DFT results

* willemite-II trisilicon tetranitride (I-43d, no. 220): PBE+D3 (remark: doubtful: it includes the strain energy of another functional's geometry) relative energy vs. the P63/m polymorph 88.14 meV per atom